DFT results

Q: What does r2SCAN give for an O atom (bonded to 3 In and 1 Zn; 3.60 Å from the defect) at interstitial H (charge -1; as a hydroxyl; nearest metals In at 2.6 Å, In at 2.7 Å, Ga at 2.8 Å, In at 2.8 Å and In at 3.0 Å) in amorphous InGaZnO$_4$ quenched at 270 K/ps (remark: not checked against measurements; a learned potential made the glass; metals trap two of the electrons, and in HSE06 such forms are almost never as stable as charge +1; includes a lasting rearrangement of the glass; without the cell's charged background, about 0.2 eV higher per unit of positive charge; with the core hole its sign may differ)?
A: The initial-state O 1s binding-energy shift (relative to its element's mean in the defect-free film) is 0.36 eV and the initial-state O 1s binding-energy shift (relative to the same atom without the defect) is 0.23 eV.